Simulation summary

HSE06 predicts that BaIrSiO6 (P312, no. 149) has an E_form of -1.9 eV atom⁻¹.
r2SCAN predicts that Ge3Si11 (R3m, no. 160) (+2.4% uniaxial strain along [1-100]) has a mean atomic volume of 21 Å3/atom.
TPSSh gives La2GdAl3Te6 (P1) (remark: doubtful) a theoretical bandgap energy of 0.7 eV.
HSE06+D3 predicts that C5N4 (R3c) (at 1 GPa) has a lowest optical phonon frequency at Γ (imaginary shown as negative) of 59.07 cm-1.
r2SCAN gives SrCa4CdSe6 (C2/m) an electron band mass of 0.31 m_0.
HSE06 predicts that Ba2HfS4 (I4/mmm, no. 139) has a theoretical bandgap energy of 1.4 eV.
r2SCAN predicts that ScYAlN3 (P-3m1, no. 164) (on the lattice of ScInAlN3) has a mean nearest-neighbor separation of 2.183 Å and an average nearest-neighbor distance at the 6-coordinate Y site of 2.315 Å.
PBEsol predicts that Ti3GeN4O2 (P1, no. 1) has a speed of sound (shear waves, polycrystal) of 3.098 km s⁻¹ and a Debye temperature derived from elastic moduli of 413.0 K.
HSE06 gives CaCdHgF6 (Imm2) (remark: doubtful) a directionally averaged hole effective mass (harmonic mean) of 3.128 m_0.
PET-MAD-S 1.6 (machine-learned potential) gives Ga3Al3B2Sb8 (R3m) a VRH shear modulus G of 34.77 GPa, a Hill-averaged Young's modulus of 86.64 GPa, an elastic tensor component C11 of 103.0 GPa, an elastic tensor component C12 of 32.05 GPa, an elastic tensor component C13 of 28.49 GPa and an elastic tensor component C33 of 129.3 GPa.
r2SCAN+D3(BJ) gives SbNS2F6 (C2/m, no. 12) (at 2 GPa) (remark: without LO-TO splitting) a highest optical phonon frequency at Γ of 1564 cm-1.
PBEsol gives ScBi2SbS6 (P1, no. 1) (+2.4% uniaxial strain along [001], other dimensions held) a theoretical bandgap energy of 1.5 eV.